DFT results

## Ca2Mg2P3 (space group No. 12)
DD-RSH-CAM results
computed band-gap energy: 1.3 eV

## cubic SrTiO3 (space group No. 221)
HSE06 results
computed band-gap energy: 3.3 eV
experiment: band gap 3.2 eV (cubic perovskite)

## Sr2Au3Cd5 (space group Cmc21)
r2SCAN results
computed band-gap energy: 0.0 eV

## LaAgSi2 (space group No. 63)
PBEsol results
computed band-gap energy: 0.0 eV

## Ti2IrB2 (space group No. 58)
r2SCAN results
computed band-gap energy: 0.0 eV

## Zr2Zn3Al (space group No. 166)
r2SCAN results
computed band-gap energy: 0.0 eV

## Cu18MgSc17O36 (space group P-3m1)
r2SCANh results
computed band-gap energy: 0.0 eV

## Ba8Nb7ReO28 (space group No. 8)
HSE06 results
computed band-gap energy: 2.6 eV